HSE06 run on 4H-SiC, Pt_i migration, path: the lowest for long-range travel within one plane, charge +2 (remark: a rival form or path lies close; not checked against measurements) finished: migration volume (positive if pressure raises the barrier) = -0.2 Å3, dE_m/dε for in-plane biaxial strain, (001) plane (ε > 0 in tension) = 90 meV/%, min. dE_m/dε over orientations (uniaxial stress ∥ [100], tensile ε > 0) = -14 meV/%, maximum strain derivative of the migration barrier over orientations, uniaxial stress along [100] (tensile strain positive) = 135 meV/%
HSE06 run on monoclinic HfO2 (P21/c), Ti migration by the vacancy mechanism, path: the lowest for long-range travel along one line, on Hf's site, paired with a vacancy of Hf, charge -4 (remark: a rival form or path lies close; not checked against measurements) finished: migration volume (positive if pressure raises the barrier) = 3.4 Å3, dE_m/dε for in-plane biaxial strain, (001) plane (ε > 0 in tension) = -137 meV/%, strain sensitivity of the diffusion (migration) barrier, ∂Em/∂ε, uniaxial stress along [100], tension positive = -31 meV/%
PBEsol run on diamond cubic Si, Li_i migration, path: the lowest for long-range travel, charge +1 (remark: the same calculation in r2SCAN missed its lab check) finished: migration volume (positive if pressure raises the barrier) = 2.7 Å3, dE_m/dε for in-plane biaxial strain, (001) plane (ε > 0 in tension) = -19 meV/%, min. dE_m/dε over orientations (uniaxial stress ∥ [110], tensile ε > 0) = -21 meV/%, maximum strain derivative of the migration barrier over orientations, uniaxial stress along [110] (tensile strain positive) = 3 meV/%